Simulation summary

Within DFT-r2SCAN, TiRh36Sn23 [No. 146] is found to have a magnetic moment of 0.00 μB/atom.

Within r2SCAN+rVV10, rucklidgeite (PbBi2Te4) [R-3m] is found to have a V/N of 34.8 Å³/atom.

Within r2SCAN+rVV10, a (100) slab of orthorhombic lithium indium selenide is found to have a surface energy γ of 0.55 J/m2.

Within DFT-r2SCAN, BaRhAgH6 [No. 216] is found to have an E_f of -0.31 eV per atom.

Pr15InI16O80 [No. 5] was studied in DFT-HSE06 (remark: 4f levels left out), where its calculated VBM–CBM gap equals 3.13 eV.

β-potassium tetrafluoroargentate(II) was studied in DFT-r2SCAN (remark: the magnetic order is undecided), where its maximum on-site magnetic moment equals 0.57 Bohr magnetons and its net magnetization equals 0.09 T.

Within r2SCAN, for its lowest face, CaHf2Ir3 [No. 123] is found to have a surface energy γ of 1.14 J/m2 and a work function of 1.90 eV.

Ca8La8Fe8Sn7AsO48 [No. 1] was studied in r2SCAN+U, where its shear modulus of elasticity equals 72 GPa and its Young's modulus E equals 189 GPa.

Within DFT-r2SCAN, a (20-21) slab of NiAs-type niobium monosulfide [No. 194] is found to have a workfunction of 3.89 eV.

copper barium tin selenide [No. 40] was studied in a search for surface states (r2SCAN) (remark: may differ on a face or cut of like energy), where its calculated energy range of the band gap covered by surface states equals 0.76 eV.

Dy2InTe [No. 63] was studied in r2SCAN+rVV10, where its shear modulus of elasticity equals 38 GPa and its Young's modulus E equals 96 GPa.

AgTaP2O6(P2O7) [No. 19] was studied in an optimally tuned hybrid with spin-orbit coupling, where its calculated VBM–CBM gap equals 5.86 eV.